Simulation summary

DFT-PBEsol run on NiAl in Pm-3m, random distribution of Ag on the Al sublattice, Al-site fraction 24%, overall site fraction 11.8/100 finished: calculated density = 7.16 g/cm^3, volume change relative to the perfect crystal with the same number of lattice sites (uncertainty at least 0.5 percentage points) = 4.0 %
r2SCAN+rVV10 run on Ga-substituted polar orthorhombic Hf0.25Zr0.75O2 with Ga on 12.5% of cation sites and 3.12% of the O sites vacant to compensate it, relaxed lattice parameters and positions (zero stress), one Zr21Hf7Ga4O62 SQS, no configurational averaging (remark: the polar phase is strongly distorted) finished: theoretical density = 6.870 g/cm^3, effective frequency of the polar phonons = 270 1/cm